DFT results

According to r2SCAN+rVV10, the band of the skeletal bend at N bonded to two C and Hf (mixed with the skeletal bend at Hf bonded to three N and two O; the 2nd highest in wavenumber of 3 such; 2 modes per cell) at the reacting site after the step O-H* + Hf(NEt2)4 → O-Hf(NEt2)3* + HNEt2 on α-cristobalite SiO2(101) with 4.9 single silanols per nm² (1.6 nm² cell) (remark: not checked against measurements; the product may have lower forms; less sure, as it couples to atoms that were held) has an infrared intensity (per cell, field normal to the surface) of 18 km/mol.